DFT results

K3InI4 (space group I4/mmm), +3% uniaxial strain along [100] by DFT-HSE06 -> calculated band gap 2.9 eV
Hg2Mg2SSeTe2 (space group Cmm2) by sX-LDA -> calculated band gap 0.9 eV
InMg2Ni3 (space group R-3m) by DFT-PBEsol -> calculated band gap 0.0 eV
TiNBr (space group R-3m), -2% uniaxial strain along [11-20] by r2SCAN-L -> calculated band gap 0.7 eV
CdCsP (space group P6_3/mmc) by PBEsol+D3(BJ) -> calculated band gap 0.5 eV
Ba4Pd4SeTe3 (space group Imm2), (010) in-plane biaxial strain of +3% by BEEF-vdW -> calculated band gap 0.0 eV
moganite (O2Si) (space group C2/c) by DFT-HSE06 -> calculated band gap 7.8 eV [experimental value: O2Si (phase not stated): band gap 9.0 eV (300 K)]
Lu5O9Y (space group P31m) by r2SCAN+D3(BJ) -> calculated band gap 4.7 eV